α-GaAsO4 (P3_121), under biaxial strain of -3% in the (11-20) plane by GGA-PBE => strain component in the direction normal to (11-20) 2.621 %
CrTiNbN3 (P3m1), under biaxial strain of -1% in the (11-20) plane by GGA-PBEsol => strain component in the direction normal to (11-20) 0.705 %
GaB5N6 (P-62m), -1.6% biaxial strain in the (11-20) plane by r2SCAN+D3(BJ) => strain component in the direction normal to (11-20) 0.509 %
CuGaSSe (P3m1), under biaxial strain of +1% in the (11-20) plane by GGA-PBE => strain component in the direction normal to (11-20) -1.028 %
InGaPAs (P3m1), under biaxial strain of +0.5% in the (11-20) plane by GGA-PBEsol => strain component in the direction normal to (11-20) -0.327 %
PbCdSSe (R3m), under biaxial strain of +3% in the (11-20) plane by GGA-PBEsol => strain component in the direction normal to (11-20) -2.819 %
Y2ScInN4 (R3m), under biaxial strain of +1.2% in the (11-20) plane by GGA-PBEsol => strain component in the direction normal to (11-20) -0.681 %
K2TaNbO6 (R3m), -3% biaxial strain in the (11-20) plane by r2SCAN meta-GGA => strain component in the direction normal to (11-20) 2.113 %
MgZn2Te3 (P3m1), -0.8% biaxial strain in the (11-20) plane by r2SCAN meta-GGA => strain component in the direction normal to (11-20) 0.673 %
Sr3ZrTi2O9 (P-3m1), -0.75% biaxial strain in the (11-20) plane by GGA-PBEsol => strain component in the direction normal to (11-20) 0.528 %
wurtzite GaN, under biaxial strain of +3% in the (11-20) plane by GGA-PBEsol (remark: doubtful) => strain component in the direction normal to (11-20) -1.685 %
CdZnS2 (P3m1), +4.5% biaxial strain in the (11-20) plane by GGA-PBEsol => strain component in the direction normal to (11-20) -3.838 %
Hg5Zn3S7Se (P3m1), -1.5% biaxial strain in the (11-20) plane by GGA-PBE => strain component in the direction normal to (11-20) 1.708 %
Ti2InC (P6_3/mmc), under biaxial strain of -0.75% in the (11-20) plane by GGA-PBEsol => strain component in the direction normal to (11-20) 0.339 %
SnSi4C5 (R3m), under biaxial strain of +2.4% in the (11-20) plane by GGA-PBEsol => strain component in the direction normal to (11-20) -0.789 %
MgNi3O4 (R-3m), under biaxial strain of +2.4% in the (11-20) plane by GGA-PBEsol => strain component in the direction normal to (11-20) -2.028 %